Calculated properties

Within PBEsol (partly with r²SCAN force constants) + T-matrix and Boltzmann transport, the Ca_Si defect in 4H-SiC (4H polytype, quasi-cubic Si site, q = +1, spin moment 3 μ_B, defect density 1e20 cm⁻³, without phonon-carrier scattering, isotropic average) (remark: the same calculation in r2SCAN missed its lab check on dopants that give free carriers; the defect's scattering is probably a little low; leaves out scattering by the defect's spin or reorientation; from a small supercell, whose images affect the defect strongly) is found to have a reduction of the lattice thermal conductivity at 300 K of 65 % and an added thermal resistivity at 300 K of 4.4 m K/kW.